Simulation summary

Si-substituted SnO2 (P42/mnm, Sn-site dopant fraction x = 6.25%, N_Si = 1.7×10²¹ cm⁻³) (periodic array of neutral dopants, at the undoped r2SCAN lattice, site symmetry mmm) was studied in r²SCAN (remark: not checked against measurements), where its ⟨dNN⟩ around Si equals 1.864 Å, its minimum nearest-neighbor bond length d_min of Si equals 1.860 Å, its maximum Si–ligand bond length equals 1.871 Å, its displacement of the Si atom from its ideal lattice site equals 0.00 Å and its average nearest-neighbor distance of the replaced atom in the undoped crystal equals 2.064 Å.
cubic In2O3 (Ia-3) doped with 1.9×10²¹ cm⁻³ Si (6.25% of the In sites) (periodic array of neutral dopants, site beside 6 O, at the undoped r2SCAN lattice, site symmetry -3) was studied in r²SCAN (remark: not checked against measurements; another form is close in energy, and other methods may prefer it), where its ⟨dNN⟩ around Si equals 1.860 Å, its displacement of the Si atom from its ideal lattice site equals 0.00 Å, its average nearest-neighbor distance of the replaced atom in the undoped crystal equals 2.183 Å, its mean Δa/a0 (free cell) equals -0.707 %, its lattice strain Δa/a0 normalised by the number of dopant atoms per unit volume equals -3.70 Å3 and its computed lattice-strain contribution to the doping-induced band gap change equals 0.120 eV.
rhombohedral InGaZnO4 (R3m) with Si substituting for 11.1% of the Zn (1.4×10²¹ dopants per cm³) (crystal with Ga and Zn in separate layers, periodic array of neutral dopants, at the undoped r2SCAN lattice, site symmetry m) was studied in r²SCAN (remark: not checked against measurements; the cell's shape limits the site symmetry), where its ⟨dNN⟩ around Si equals 1.665 Å, its minimum nearest-neighbor bond length d_min of Si equals 1.662 Å, its maximum Si–ligand bond length equals 1.672 Å, its displacement of the Si atom from its ideal lattice site equals 0.10 Å and its average nearest-neighbor distance of the replaced atom in the undoped crystal equals 1.987 Å.
F-43m InAs containing 5.6×10²⁰ cm⁻³ of Si_As defects (3.12% of As sites) (periodic array of neutral dopants, at the undoped r2SCAN+rVV10 lattice, site symmetry -43m) was studied in r²SCAN (remark: not checked against measurements), where its ⟨dNN⟩ around Si equals 2.556 Å, its displacement of the Si atom from its ideal lattice site equals 0.00 Å and its average nearest-neighbor distance of the replaced atom in the undoped crystal equals 2.634 Å.